Fe7CoRh6 in R-3
functional: r2SCAN meta-GGA
B0: 211 GPa

Zr5GaBi in P-6
functional: r2SCAN meta-GGA
calculated density: 7.76 g/cc
energy relative to the most stable decomposition products: 60 meV per atom
cohesive energy: 5.19 eV/atom
N(EF): 0.62 per eV per atom

BeMnO2 in Pna21, double counting: following, bands: pbesol, kelvin: 600
functional: PBEsol+DMFT at 600 K with no U on the anions
minimum of the magnetic-ion character at the VBM and at the CBM (DMFT, 0 if gapless or if the gap is set by a wide band): 0.00 %

MnPd7Be8 in Pm-3m
functional: r2SCAN meta-GGA
atomic volume: 11.1 Å3/atom

calcium monophosphide (CaP) in P63/mmc
functional: r2SCAN meta-GGA
calculated density: 2.44 g/cc
cohesive energy: 3.99 eV/atom

Cr4BO8 in Pnma
functional: r2SCAN+U
modulus of elasticity in shear: 127 GPa
Young modulus: 321 GPa

NbFeCo in Imma
functional: r2SCAN meta-GGA
net spin moment: 1.46 μ_B/atom

Zr2Rh3Si4 in Cmce, (101) surface
functional: r2SCAN meta-GGA
E_vac − EF: 4.44 eV